Simulation summary

r2SCAN with a full core hole run on amorphous InGaZnO4 of low density (5.53 g/cm³), O atom (neighbours Zn at 1.95 Å (which has 4 O), Zn at 1.95 Å (4 O), Zn at 2.02 Å (4 O), Zn at 2.04 Å (4 O); 3.45 Å from the defect) at an O vacancy (charge 0; the missing O was bonded to 1 In, 1 Ga and 1 Zn; nearest metals Zn at 1.4 Å, Ga at 1.7 Å, In at 1.9 Å, Zn at 2.8 Å and Zn at 3.4 Å), 1 eV broadening, energy scale calibrated to ZnO's measured peak (remark: such values missed their lab check; a learned potential made the glass) finished: O K-edge absorption threshold (taken at a cross-section of 0.25 Mb) = 532.16 eV, E_centroid (O K-edge XAS, 528–548 eV) = 538.62 eV, E_peak (O K-edge XAS, peak 1 of 4) = 534.1 eV, E_peak (O K-edge XAS, 2nd of 4 peaks) = 536.7 eV, O K-edge XAS peak energy E_peak (3rd of 4) = 539.1 eV, photon energy of the 4th of 4 absorption maxima at the oxygen K edge = 544.2 eV
r2SCAN with half a core hole run on In-Ga-Zn oxide (amorphous, 1:3:2 metal atomic ratio), O atom (neighbours Ga at 1.86 Å (which has 4 O), Ga at 1.88 Å (4 O), Zn at 1.95 Å (4 O); 2.39 Å from the defect) at an O vacancy (charge 0; the missing O was bonded to 2 In, 1 Ga and 1 Zn; nearest metals In at 1.8 Å, In at 1.9 Å, Ga at 2.2 Å, Zn at 2.5 Å and Ga at 3.6 Å), 1 eV broadening, energy scale calibrated to ZnO's measured peak (remark: such values missed their lab check; a learned potential made the glass) finished: O K-edge absorption threshold (taken at a cross-section of 0.25 Mb) = 532.70 eV, E_centroid (O K-edge XAS, 528–548 eV) = 539.28 eV, E_peak (O K-edge XAS, peak 1 of 3) = 536.1 eV, E_peak (O K-edge XAS, 2nd of 3 peaks) = 539.8 eV, O K-edge XAS peak energy E_peak (3rd of 3) = 542.5 eV
r2SCAN with a full core hole run on In-Ga-Zn oxide (amorphous, 3:1:2 metal atomic ratio), O atom (neighbours Zn at 1.92 Å (which has 4 O), Zn at 2.08 Å (4 O), In at 2.17 Å (6 O), In at 2.24 Å (5 O); 1.94 Å from the defect) at an O vacancy (charge +2; the missing O was bonded to 2 In and 1 Zn; nearest metals Zn at 2.0 Å, In at 2.3 Å, In at 2.6 Å, Ga at 3.2 Å and Zn at 3.3 Å), 1 eV broadening, energy scale calibrated to ZnO's measured peak (remark: such values missed their lab check; a learned potential made the glass) finished: O K-edge absorption threshold (taken at a cross-section of 0.25 Mb) = 531.87 eV, E_centroid (O K-edge XAS, 528–548 eV) = 538.34 eV, E_peak (O K-edge XAS, peak 1 of 3) = 533.3 eV, E_peak (O K-edge XAS, 2nd of 3 peaks) = 537.5 eV, O K-edge XAS peak energy E_peak (3rd of 3) = 544.4 eV
r2SCAN with a full core hole run on amorphous In-Zn-O with In:Zn = 1:1, O atom (neighbours Zn at 1.91 Å (which has 4 O), In at 2.15 Å (5 O), In at 2.19 Å (6 O), In at 2.20 Å (6 O)), defect-free, quenched sample 3, 1 eV broadening, energy scale calibrated to ZnO's measured peak (remark: such values missed their lab check; a learned potential made the glass) finished: O K-edge absorption threshold (taken at a cross-section of 0.25 Mb) = 531.91 eV, E_centroid (O K-edge XAS, 528–548 eV) = 538.31 eV, E_peak (O K-edge XAS, peak 1 of 2) = 533.4 eV, E_peak (O K-edge XAS, 2nd of 2 peaks) = 539.6 eV